Calculated properties

At the DFT-r2SCAN level, UGeH in Cmcm shows a net magnetic moment of 0.98 μB per atom.
According to r²SCAN+rVV10, Pu$_2$RbS$_6$ in Immm, orthorhombic has a net magnetic moment of 1.00 μB per atom.
At the DFT-r2SCAN level, YNpAs2 in P4/mmm shows a net magnetic moment of 0.00 μB per atom.
According to DFT-r2SCAN, AlIrRhZr in F$\bar{4}$3m, cubic has a net magnetic moment of 0.10 μB per atom.